Computed values

* hydroxylated (101) face of α-cristobalite SiO2 with 4.9 OH nm⁻² present as single silanols, band of the O-H stretch of hydrogen-bonded OH bonded to Al and Si (one mode per cell) at the reacting site after the step O-SiMe3* + AlMe3 → O-AlMe2* + SiMe4 (earlier: SiMe3(NMe2) binds at O-H and loses NMe2 as HNMe2), in-plane cell area of 1.6 nm²: r2SCAN+rVV10 (remark: not checked against measurements; the product may have lower forms) infrared intensity per cell for polarization perpendicular to the surface 0.0 km/mol
* β-Si3N4(0001) with surface densities of 6.0 nm⁻² for NH2 and 6.0 nm⁻² for NH, band of the rock of NH2 bonded to Hf and Si (mixed with the twist of NH2 bonded to Hf and Si; one mode per cell) at the reacting site after the step N-H* + HfCl4 → N-HfCl3* + HCl, in-plane cell area of 1.5 nm²: PBEsol (remark: not checked against measurements; the product may have lower forms; rough, from few k-points) IR band intensity per simulation cell (sum over both field directions parallel to the surface) 190 km/mol
* otherwise H-covered Si(001)-2×1, band of the Ge-Si stretch of SiH3 bonded to Ge (one mode per cell) at the reacting site after the step Si2H6(g) → SiH3* + SiH3* (at neighbouring atoms of two dimers in one row (bare Si and bare Ge)), 2.4 nm² cell: r2SCAN+rVV10 (remark: not checked against measurements; the product may have lower forms; less sure, as it couples to atoms that were held) infrared intensity per cell for polarization perpendicular to the surface 0.0 km/mol
* Ge(100)-(2×1), with one OH and one H on each dimer, and every OH on the same side of the row, band of the C-H stretch of CH2 bonded to C and N (the higher in wavenumber of 2 such; one mode per cell) at the reacting site after the step O-H* + Hf(NEtMe)4 → O-Hf(NEtMe)3* + HNEtMe, 1.3 nm² cell: r2SCAN+rVV10 (remark: not checked against measurements; the product may have lower forms) infrared intensity per cell for polarization perpendicular to the surface 2.4 km/mol
* amorphous InGaZnO4 with 6.9 OH/nm², band of the symmetric C-H stretch of CH3 bonded to Si (2 modes per cell) at the reacting site before the step O-H* + O-SiMe2(NMe2)* → (O)2SiMe2* + HNMe2 (earlier: SiMe2(NMe2)2 binds at O-H and loses NMe2 as HNMe2), in-plane cell area of 1.2 nm²: PBEsol (remark: not checked against measurements; one small patch, and a learned potential made the glass) infrared intensity per cell for polarization perpendicular to the surface 2.4 km/mol
* bare Cu(100) surface, band of the symmetric Cu-N stretch of N bonded to two C and two Cu (mixed with the motion of the slab's own bonds; one mode per cell) at the reacting site after the step SiMe3(NMe2) → SiMe3* + NMe2*, in-plane cell area of 1.0 nm²: rev-vdW-DF2 (remark: not checked against measurements; the product may have lower forms) infrared intensity per cell for polarization perpendicular to the surface 1.2 km/mol
* amorphous HfO2 with 6.7 OH/nm², band of the O-H stretch of OH bonded to two Hf (one mode per cell) at the reacting site before the step O-H* + SiMe3(NMe2) → O-SiMe3* + HNMe2, in-plane cell area of 1.2 nm²: PBEsol (remark: not checked against measurements; one small patch, and a learned potential made the glass) infrared intensity per cell for polarization perpendicular to the surface 45 km/mol
* bare Mo(110), band of the symmetric C-H stretch of CH3 bonded to C (one mode per cell) at the reacting site after the step Pt(MeCp)Me3 → Pt(MeCp)Me2* + Me*, 1.1 nm² cell: r2SCAN+rVV10 (remark: not checked against measurements; other bonds also changed, which the equation doesn't show; the product may have lower forms) infrared intensity per cell for polarization perpendicular to the surface 20 km/mol
* hydroxyl-covered (0001) face of alpha-Al2O3 with 15.3 bridged OH groups/nm², band of the bend of OH bonded to two Al (mixed with the bend of OH bonded to two Al and Hf; the highest in wavenumber of 3 such; one mode per cell) at the reacting site before the step O-H* + (O)2HfCl2* → (O)3HfCl* + HCl (earlier: HfCl4 binds at O-H and loses Cl as HCl, then the grafted group loses Cl as HCl to another O-H), in-plane cell area of 1.4 nm²: rev-vdW-DF2 (remark: not checked against measurements) infrared intensity per cell for polarization perpendicular to the surface 0.0 km/mol
* bare Ru(0001) surface, band of the bend of CH bonded to two C and Ru (the 6th highest in wavenumber of 7 such; 3 modes per cell) at the reacting site after the step C5H5* → C5H4* + H* (earlier: Cp is adsorbed alone), in-plane cell area of 1.0 nm²: r2SCAN+rVV10 (remark: not checked against measurements; the product may have lower forms) infrared intensity per cell for polarization perpendicular to the surface 25 km/mol
* GaN(0001) with 0.75 ML NH2 and 0.25 ML NH3 on the top-layer Ga atoms, band of the Ga-N stretch of NH2 bonded to Ga (mixed with the torsion of NH2 bonded to Ga; 11 modes per cell), in-plane cell area of 1.0 nm²: PBEsol (remark: not checked against measurements; the slab has an unscreened polarization field; rough, from few k-points) IR band intensity per simulation cell (sum over both field directions parallel to the surface) 260 km/mol
* bare Ir(111) surface, band of the skeletal bend at C bonded to Co, Ir and O (mixed with the Ir-C stretch of C bonded to Co, Ir and O; skeletal bend at Co bonded to six C and three Ir; the highest in wavenumber of 3 such; one mode per cell) at the reacting site after the step CoCp(CO)2 → Co(C5H5)(CO)* + CO*, in-plane cell area of 1.0 nm²: PBEsol (remark: not checked against measurements; the product may have lower forms) infrared intensity per cell for polarization perpendicular to the surface 8.7 km/mol